Calculated properties

With DFT (PBEsol), we obtain for a neutral vacancy on the hafnium sublattice (V_{Hf}) (site 1 of 2) in Hf2N4ScZr (P2/m) (32-atom simulation cell) a density of states within about 0.4 eV of the Fermi energy of 0.231 states/eV per atom. With DFT (PBEsol), we obtain for a neutral vacancy on the zirconium sublattice (v_{Zr}) (11-fold site) in Sb2VZr6 (P31m) (27-atom simulation cell) a density of states within about 0.4 eV of the Fermi energy of 0.957 states/eV per atom. Calculations on substitutional carbon on the nitrogen site (C_{N}) (next to 6 Nb) in HfN6Nb3Ta2 (P-6m2) (1 out of 24) with HISS yield a density of states within about 0.4 eV of the Fermi energy of 0.168 states/eV per atom. Calculations on a neutral vacancy on the aluminum sublattice (V_{Al}) in Ag2AlBaSe4 (I222) (32-atom simulation cell) with DFT (r2SCAN) yield a density of states within about 0.4 eV of the Fermi energy of 0.299 states/eV per atom. Calculations on a neutral Zn-on-Co antisite in SrCoZnP (P4/nmm) (32-atom cell) with DFT (r2SCAN) yield a density of states within about 0.4 eV of the Fermi energy of 0.515 states/eV per atom, a spin polarization ratio near the Fermi energy of 6.50 %, a cell spin magnetic moment of 3.792 μ_B and a maximum local spin moment of 0.699 μ_B. With vdW-DF3-opt1, we obtain for Ir3Ti5 (P63/mcm) a density of states within about 0.4 eV of the Fermi energy of 1.077 states/eV per atom. Calculations on substitutional vanadium on the yttrium site in AlB2-type B2Y (1 out of 8) with SG4 yield a density of states within about 0.4 eV of the Fermi energy of 0.330 states/eV per atom. Calculations on a neutral vacancy on the selenium sublattice (V_{Se}) (site 2 of 2) in SSc5Se4 (Immm) (30-atom simulation cell) with MS-PBEl yield a density of states within about 0.4 eV of the Fermi energy of 0.592 states/eV per atom.